First-principles data

formula; system; theory; remark; result; measured
tetragonal AlInP₂ (100) [zincblende (110)] covered by tetragonal cadmium tin phosphide (110); -; hybrid DFT (HSE06); not checked against measurements; "valence offset (film less substrate) 0.25 eV; conduction offset (film less substrate) -0.73 eV"; -
6H-SiC (0001̄)/Y₅Ge₃ interface; -; r2SCAN with HSE06 band edges; this method failed its lab check; "electron barrier 1.78 eV; hole barrier 1.13 eV"; -
PtGe on 4H-SiC(0001); -; DFT (r2SCAN); -; interface energy 1.25 J/m²; -
As on the shared Ge/Si sublattice at the interface of NiSi₀.₅Ge₀.₅(101̄) with Si₀.₅Ge₀.₅(111); 1.88×10¹⁴ per cm²; DFT (r2SCAN); "an idealized interface; this method failed its lab check"; "electron barrier 0.39 eV; hole barrier 0.21 eV"; -
monolayer SnS on Nb2CS2; -; r2SCAN+rVV10 with HSE06 band edges; this method failed a lab check: a barrier's change between two contacts, against spectra; "electron barrier 1.863 eV; hole barrier 0.275 eV"; -
Al₀.₁₂₅Ga₀.₈₇₅As₀.₅₆₂₅P₀.₄₃₇₅/In₀.₃₇₅Ga₀.₆₂₅As₀.₁₂₅P₀.₈₇₅ interface on a (001) GaAs substrate; -; HSE06+SOC; -; "electron barrier from the first layer into the second -0.132 eV; hole barrier from the first layer into the second 0.179 eV; calculated first layer's gap 1.780 eV; calculated second layer's gap 1.828 eV"; -
gallium nitride/In₀.₀₆₂₅Al₀.₂₅Ga₀.₆₈₇₅N interface on a (0001) GaN substrate; -; HSE06+SOC; -; "electron barrier from the first layer into the second 0.109 eV; calculated first layer's gap 3.223 eV; calculated second layer's gap 3.473 eV"; -
orthorhombic Ir₃Si₄ (100)/tetragonal AlInAs₂ (001) [zincblende (100)]; -; r2SCAN+rVV10; -; "shortest distance across 2.40 Å; interface dipole 0.51 eV"; -
P42/mnm MgF2(101) on P63/mmc WSe2(0001); -; r2SCAN+rVV10; -; "work of separation 0.28 J/m²; shortest distance across 3.07 Å; interface dipole 0.26 eV"; -
Pnma YF3(010) on Fm-3m TaN(100); -; r2SCAN+rVV10; "an idealized interface; this method failed its lab check"; "inverse interface capacitance with frozen ions 0.3 m²/F; added equivalent oxide thickness with frozen ions 0.1 Å"; -
cubic cadmium selenide (100) covered by tetragonal AlInAs₂ (001) [zincblende (100)], coincidence cell 4; -; r2SCAN+rVV10 with HSE06 band edges; not checked against measurements; "valence offset (film less substrate) 0.40 eV; conduction offset (film less substrate) 0.40 eV"; -
β-Al₀.₇₅In₀.₅Ga₀.₇₅O₃/β-Ga₂O₃ interface on a (010) β-Al₀.₇₅In₀.₅Ga₀.₇₅O₃ substrate; -; a dielectric-dependent hybrid+SOC; this method failed a lab check: barrier for holes; hole barrier from the first layer into the second -0.021 eV; -
scheelite-type barium tungstate (101) with a ruthenium (0001) overlayer; -; r2SCAN+rVV10 with HSE06 band edges; -; electron barrier 1.95 eV; -
hexagonal magnesium (101̄0)/orthorhombic zinc silicon nitride (100); -; r2SCAN+rVV10; -; "shortest distance across 1.98 Å; interface dipole -0.96 eV"; -
monoclinic CuAl (101̄)/orthorhombic dicesium trisulfide (110); -; r2SCAN+rVV10; -; "shortest distance across 2.24 Å; interface dipole 1.01 eV"; -
carbon (110) (diamond type) with a platinum (001) overlayer; -; r2SCAN+rVV10; this method failed its lab check; "work of separation 4.55 J/m²; work of adhesion (at most twice the metal's surface energy) 4.55 J/m²; contact angle 35 degrees"; Pt on C (graphite): work of adhesion = 2.19 J/m² (2073 K, liquid metal, carbon-free melt, non-equilibrium contact)